DFT-r2SCAN predicts that Rh2FeMg (Fm-3m, No. 225) has an optical reflectivity R at 450 nm of 62 %, an optical reflectivity R at 550 nm of 60 %, an optical reflectivity R at 633 nm of 59 % and an optical reflectivity R at 650 nm of 59 %.